DFT results

- gallium phosphide [F4̄3m], Frank partial bounding an extrinsic stacking fault, 1/3⟨111⟩ partial dislocation, line along ⟨110⟩, fault in the (111) plane, core configuration of lowest energy found, periodic dipoles with 19 Å between cores: r²SCAN (remark: not checked against measurements; the cell has little or no gap, so it may not be converged) shortest Ga-P bond (at the P core) 2.27 Å, longest Ga-P bond (at the P core) 2.61 Å, shortest P-P bond (at the P core) 2.20 Å, longest P-P bond (at the P core) 2.26 Å